DFT (r2SCAN) gives TiCoPt (P4/nmm) (remark: the magnetic order is undecided) a maximum local moment m_max of 1.85 μ_B, a volume magnetization μ_0M of 0.42 T, an abs(P(E_F)) of 22 % and an energy of the lowest non-ferromagnetic order relative to the ferromagnetic state of 1 meV per magnetic atom.